DFT results

1. Ag₇Pd₂ (I4/mmm): EAM (force field) elastic constant C44 49.70 GPa, Poisson's ratio (Hill average) 0.359, longitudinal speed of sound in a polycrystal 3.799 km/s, transverse speed of sound in a polycrystal 1.781 km/s, elastic Debye temperature 234.5 K
2. YRh₃B₂ (P6/mmm): SevenNet-0 (machine-learned potential) elastic constant C44 77.74 GPa, Poisson's ratio (Hill average) 0.350, longitudinal speed of sound in a polycrystal 5.855 km/s, transverse speed of sound in a polycrystal 2.812 km/s, elastic Debye temperature 396.2 K
3. Mn₃FeCo₂ (P4/mmm): MEAM (force field) elastic constant C44 94.52 GPa, Poisson's ratio (Hill average) 0.378, longitudinal speed of sound in a polycrystal 5.332 km/s, transverse speed of sound in a polycrystal 2.366 km/s, elastic Debye temperature 351.4 K
4. NaIn₃P₂Te₂ (P4̄m2): SevenNet-l3i5 (machine-learned potential) (remark: doubtful: the cell is unstable against strain in DFT) elastic constant C44 4.31 GPa, Poisson's ratio (Hill average) 0.365, longitudinal speed of sound in a polycrystal 3.227 km/s, transverse speed of sound in a polycrystal 1.486 km/s, elastic Debye temperature 156.4 K
5. CoPtNiGa (P4/nmm): MACE-MPA-0 (machine-learned potential) elastic constant C44 86.42 GPa, Poisson's ratio (Hill average) 0.339, longitudinal speed of sound in a polycrystal 4.707 km/s, transverse speed of sound in a polycrystal 2.323 km/s, elastic Debye temperature 330.3 K
6. MnFe₃ (R3̄m): PET-OMat-S (machine-learned potential) elastic constant C44 73.19 GPa, Poisson's ratio (Hill average) 0.292, longitudinal speed of sound in a polycrystal 5.821 km/s, transverse speed of sound in a polycrystal 3.155 km/s, elastic Debye temperature 468.6 K
7. Mg2Zn2S3Te (R3m), on the lattice of Mg2Cd2S3Te: MACE-MPA-0+D3(BJ) (machine-learned potential) elastic constant C44 15.97 GPa, Poisson's ratio (Hill average) 0.228, longitudinal speed of sound in a polycrystal 4.066 km/s, transverse speed of sound in a polycrystal 2.413 km/s, elastic Debye temperature 267.1 K
8. Mn₃Fe₃PtCo (P4mm): PET-OMat-S (machine-learned potential) elastic constant C44 115.1 GPa, Poisson's ratio (Hill average) 0.190, longitudinal speed of sound in a polycrystal 4.431 km/s, transverse speed of sound in a polycrystal 2.742 km/s, elastic Debye temperature 394.4 K
9. LaGaB₂O₆ (R3̄): SevenNet-0 (machine-learned potential) elastic constant C44 44.95 GPa, Poisson's ratio (Hill average) 0.329, longitudinal speed of sound in a polycrystal 6.552 km/s, transverse speed of sound in a polycrystal 3.305 km/s, elastic Debye temperature 492.6 K
10. CaIn₂Te₄ (I422): PET-OMat-S (machine-learned potential) elastic constant C44 14.20 GPa, Poisson's ratio (Hill average) 0.339
11. Rb2NaTa3O9 (P-3m1): MACE-MPA-0 (machine-learned potential) elastic constant C44 127.0 GPa, Poisson's ratio (Hill average) 0.238, longitudinal speed of sound in a polycrystal 6.699 km/s, transverse speed of sound in a polycrystal 3.926 km/s, elastic Debye temperature 548.0 K
12. TiTa2VC3 (R3m): PET-OMat-S (machine-learned potential) elastic constant C44 52.25 GPa, Poisson's ratio (Hill average) 0.310, longitudinal speed of sound in a polycrystal 5.915 km/s, transverse speed of sound in a polycrystal 3.101 km/s, elastic Debye temperature 455.2 K
13. Ni₂PdIn₂ (P3m1): PET-OMat-S (machine-learned potential) elastic constant C44 28.91 GPa, Poisson's ratio (Hill average) 0.366, longitudinal speed of sound in a polycrystal 4.072 km/s, transverse speed of sound in a polycrystal 1.871 km/s, elastic Debye temperature 244.4 K
14. ScTiRu (P6̄2m): PET-OMat-S (machine-learned potential) elastic constant C44 38.68 GPa, Poisson's ratio (Hill average) 0.385, longitudinal speed of sound in a polycrystal 5.184 km/s, transverse speed of sound in a polycrystal 2.246 km/s, elastic Debye temperature 288.2 K
15. IrNi₂Si₄ (R3̄m): GFN1-xTB (tight binding) elastic constant C44 27.60 GPa, Poisson's ratio (Hill average) 0.317, longitudinal speed of sound in a polycrystal 4.439 km/s, transverse speed of sound in a polycrystal 2.299 km/s, elastic Debye temperature 308.0 K
16. TaNbO₅ (P4/nmm): MACE-MPA-0 (machine-learned potential) elastic constant C44 35.91 GPa, Poisson's ratio (Hill average) 0.321, longitudinal speed of sound in a polycrystal 5.043 km/s, transverse speed of sound in a polycrystal 2.588 km/s, elastic Debye temperature 352.5 K
17. Ag8Fe (I4/mmm): SevenNet-l3i5 (machine-learned potential) (remark: not the ground state) elastic constant C44 37.20 GPa, Poisson's ratio (Hill average) 0.382, longitudinal speed of sound in a polycrystal 3.807 km/s, transverse speed of sound in a polycrystal 1.663 km/s, elastic Debye temperature 215.2 K
18. Sr₄MgSe₅ (I4/mmm): MACE-MPA-0 (machine-learned potential) elastic constant C44 23.75 GPa, Poisson's ratio (Hill average) 0.236, longitudinal speed of sound in a polycrystal 4.408 km/s, transverse speed of sound in a polycrystal 2.591 km/s, elastic Debye temperature 276.7 K
19. In₅CuSe₆S₂ (R3m): PET-MAD-S 1.6 (machine-learned potential) elastic constant C44 21.61 GPa, Poisson's ratio (Hill average) 0.334, longitudinal speed of sound in a polycrystal 4.069 km/s, transverse speed of sound in a polycrystal 2.031 km/s, elastic Debye temperature 233.4 K
20. Ca₂Cu₂CoO₂S₂ (I4/mmm): MACE-MPA-0 (machine-learned potential) (remark: doubtful: it relaxed to a cell whose proportions differ from the given one's by over 8%) elastic constant C44 38.81 GPa, Poisson's ratio (Hill average) 0.270, longitudinal speed of sound in a polycrystal 5.531 km/s, transverse speed of sound in a polycrystal 3.103 km/s, elastic Debye temperature 421.2 K
21. BaCuSO6 (P312): MACE-MPA-0 (machine-learned potential) elastic constant C44 26.06 GPa, Poisson's ratio (Hill average) 0.327, longitudinal speed of sound in a polycrystal 5.400 km/s, transverse speed of sound in a polycrystal 2.741 km/s, elastic Debye temperature 383.5 K
22. Mn3Pb3Se5Te (P3m1): SevenNet-l3i5 (machine-learned potential) elastic constant C44 26.41 GPa, Poisson's ratio (Hill average) 0.325, longitudinal speed of sound in a polycrystal 3.334 km/s, transverse speed of sound in a polycrystal 1.698 km/s, elastic Debye temperature 191.5 K
23. In4AlAsSb4 (R3m): PET-OMAD-S (machine-learned potential) elastic constant C44 20.09 GPa, Poisson's ratio (Hill average) 0.290, Vickers hardness (empirical estimate) 3.367 GPa, longitudinal speed of sound in a polycrystal 3.730 km/s, transverse speed of sound in a polycrystal 2.028 km/s, elastic Debye temperature 211.9 K
24. CaMoMnP2 (I-4m2): PET-OMat-S (machine-learned potential) elastic constant C44 56.37 GPa, Poisson's ratio (Hill average) 0.211, longitudinal speed of sound in a polycrystal 4.467 km/s, transverse speed of sound in a polycrystal 2.703 km/s, elastic Debye temperature 346.3 K
25. Sr4MgO5 (I4/mmm): MACE-MPA-0 (machine-learned potential) elastic constant C44 58.64 GPa, Poisson's ratio (Hill average) 0.217, longitudinal speed of sound in a polycrystal 5.953 km/s, transverse speed of sound in a polycrystal 3.580 km/s, elastic Debye temperature 464.4 K
26. CaMnF₆ (R3̄): PET-OMat-S+D3(BJ) (machine-learned potential) elastic constant C44 33.19 GPa, Poisson's ratio (Hill average) 0.153, longitudinal speed of sound in a polycrystal 3.747 km/s, transverse speed of sound in a polycrystal 2.399 km/s, elastic Debye temperature 321.9 K
27. LaIrSbO6 (P312): SevenNet-l3i5 (machine-learned potential) elastic constant C44 49.11 GPa, Poisson's ratio (Hill average) 0.363, longitudinal speed of sound in a polycrystal 5.259 km/s, transverse speed of sound in a polycrystal 2.441 km/s, elastic Debye temperature 337.3 K
28. ordered AlP₀.₈As₀.₂ (R3̄m): PET-OMAD-S (machine-learned potential) elastic constant C44 64.24 GPa, Poisson's ratio (Hill average) 0.299, longitudinal speed of sound in a polycrystal 6.930 km/s, transverse speed of sound in a polycrystal 3.710 km/s, elastic Debye temperature 486.5 K
29. CaSnSb2 (I-42d): PET-OMAD-S (machine-learned potential) (remark: doubtful: the cell is unstable against strain in DFT) elastic constant C44 10.58 GPa, Poisson's ratio (Hill average) 0.319, longitudinal speed of sound in a polycrystal 3.377 km/s, transverse speed of sound in a polycrystal 1.740 km/s, elastic Debye temperature 177.6 K
30. TiNiCo2 (P4/mmm), on the lattice of TiRhCo2: SevenNet-l3i5 (machine-learned potential) elastic constant C44 49.46 GPa, Poisson's ratio (Hill average) 0.344, longitudinal speed of sound in a polycrystal 5.119 km/s, transverse speed of sound in a polycrystal 2.497 km/s, elastic Debye temperature 356.4 K
31. CaRhO (P42/mmc): SevenNet-l3i5 (machine-learned potential) elastic constant C44 14.77 GPa, Poisson's ratio (Hill average) 0.327, longitudinal speed of sound in a polycrystal 4.417 km/s, transverse speed of sound in a polycrystal 2.241 km/s, elastic Debye temperature 292.2 K
32. Ni₇Sb (P6̄m2): SevenNet-0 (machine-learned potential) elastic constant C44 47.59 GPa, Poisson's ratio (Hill average) 0.377, longitudinal speed of sound in a polycrystal 5.416 km/s, transverse speed of sound in a polycrystal 2.403 km/s, elastic Debye temperature 354.8 K